Computed values

formula & system & method & remark & result \\
\hline
thermal ALD of Ru on Ru(10-15) from RuCp2, then O3 & doses: 10 Pa for 2 s then 100 Pa for 10 s, with 5 s purges & a mean-field microkinetic model on RPBE//rev-vdW-DF2 (worse than guessing on published processes) & this model missed its lab check; every site acts as a step edge in the model; the precursor already loosens a ligand as it lands; the model has no sink for the precursor's carbon, so any that stays limits growth; saturation is unsure, as dense layers rebuild the surface; self-limited growth & net Ru growth per cycle (200 °C) 1.2 atoms/nm² \\
thermally driven ALD of RuSi (pulse order: [RuCl₂(CO)₃]2, Si₂H₆) on the CsCl-type RuSi(110) surface terminated by ruthenium and silicon & doses: 10 Pa for 2 s then 100 Pa for 10 s, with 5 s purges & a mean-field microkinetic model on RPBE//rev-vdW-DF2 (worse than guessing on published processes) & this model missed its lab check; growth from the precursor alone may be false; the model has no sink for the precursor's carbon, so any that stays limits growth; some by-products' volatility is assumed; self-limited growth, off the film's composition & net Ru growth per cycle (100 °C) 4.6 atoms/nm²; net Si growth per cycle (100 °C) 6.8 atoms/nm² \\